- Zr2CCl2 (space group P-3m1, trigonal): r²SCAN+rVV10 mass per unit volume 4.81 g/cc, energy above the convex hull of competing phases -127 meV per atom, cohesive energy (E_coh) 6.25 eV/atom, DOS at the Fermi level 0.28 per eV per atom
- Rb2Cs (space group I4/mmm, tetragonal): r2SCAN mass per unit volume 1.62 g/cc, cohesive energy (E_coh) 0.73 eV/atom